Simulation summary

ordered Sn1.5Ge1.5N4 [C2], uniaxially strained by +1% along [100]
functional: PBE
remark: doubtful
hole conductivity effective mass (directional harmonic mean): 1.554 m_0

ZrSiC2 [R3m]
functional: HSE06@PBE
calculated band gap: 1.77 eV

K2AgLuCl6 [Fm-3m], P = 2 GPa
functional: HSE06+D3(BJ)-ATM
calculated minimum vertical band gap: 5.560 eV

W3MoO12 [I4mm], -1% uniaxial strain along [110]
functional: PET-OMat-S (machine-learned potential)
energy difference ΔE with respect to the unstrained lattice: 0.952 meV atom⁻¹
uniaxial tensile stress (negative in compression): -2.212 GPa

Sc2GeSiO7 [Cm]
functional: HSE06
calculated minimum vertical band gap: 6.513 eV

NbCrCSi [Pmm2]
functional: MACE-MPA-0 (machine-learned potential)
remark: without LO-TO splitting
highest-frequency Γ mode without LO–TO splitting: 359 cm⁻¹

Zn2HgSeTe2 [I-4m2]
functional: PBEsol
D_calc: 6.567 g/cm3
mean distance to the closest neighbouring atom: 2.590 Å
cell parameter a: 4.295 Å
lattice parameter c: 18.24 Å
Zn-site bond length averaged over the 4 nearest neighbours: 2.562 Å

HfZrNbN3 [Imm2], +2.25% biaxial strain parallel to (100), zero out-of-plane strain
functional: SevenNet-0 (machine-learned potential)
energy difference ΔE with respect to the unstrained lattice: 22.57 meV atom⁻¹
average of the two in-plane principal stresses (tension taken as positive): 13.03 GPa

ordered In0.5Ga0.5P0.5As0.5 [Pm], under biaxial strain of +3% in the (100) plane
functional: r2SCAN
mean atomic volume: 25.3 Å³/atom

CoV2 [Fm-3m]
functional: optB88-vdW
lowest zone-centre optic mode frequency (negative when imaginary): 216.5 cm⁻¹

SrPbSnTiO6 [I-4], under biaxial strain of +0.75% in the (100) plane
functional: HSE06
calculated band gap: 4.15 eV

ordered In0.5Ga0.25Al0.25P [Cm], under biaxial strain of -3% in the (001) plane
functional: PBEsol
mean atomic volume: 21.9 Å³/atom

Ta2CN [P3m1], -1% biaxial strain in the (0001) plane
functional: rev-vdW-DF2
calculated band gap: 0.00 eV

Fe3AlSi [Pm-3m]
functional: PET-OMat-S (machine-learned potential)
ΔHf: 0.47 eV per atom

Sr2Ca2As2O [Cmm2], +1% biaxial strain in the (100) plane
functional: PBEsol
calculated band gap: 1.15 eV

TiPdAgSi [F-43m]
functional: PET-MAD-S 1.6 (machine-learned potential)
ΔHf: -0.24 eV per atom